First-principles data

hydroxylated α-Al2O3(0001) with 5.1 terminal OH and 5.1 bridging OH per nm², with HF adsorbed (coverage 0.73 per nm², reacted: split into F (on Al) and OH2 (with OH from the surface, unbound), 1 F-H bond opened) was studied in RPBE-D3//r2SCAN+rVV10 (remark: not checked against measurements; other products may be lower), where its reactive adsorption energy from the gas (negative if exothermic) equals -1.28 eV. Within rev-vdW-DF2//r2SCAN+rVV10, HNEtMe adsorbed on α-quartz SiO2(0001) with 9.7 geminal silanols per nm² (coverage 0.70 per nm², reacted: C3H10N (with H from the surface, unbound)) (remark: the same calculation in r2SCAN+rVV10 missed its lab check; other products may be lower) is found to have a reactive adsorption energy from the gas (negative if exothermic) of -0.92 eV. Within HSE06-D3//r2SCAN+rVV10, F2 on the Si(100)-(2×1):Cl surface, one Cl on every dimer atom (coverage 0.85 per nm², reacted: split into 2 × F (on Si), 1 F-F bond opened) (remark: not checked against measurements; other products may be lower) is found to have a reactive adsorption energy from the gas (negative if exothermic) of -6.70 eV. Within ωB97M-V//r2SCAN+rVV10, Hf(NMe2)4 adsorbed on hydroxylated monoclinic HfO2(001), with 7.6 bridging OH per nm² (coverage 0.95 per nm², reacted: HfC8H25N4 (with H from the surface, on Hf and O)) (remark: not checked against measurements; other products may be lower) is found to have a reactive adsorption energy from the gas (negative if exothermic) of -3.23 eV.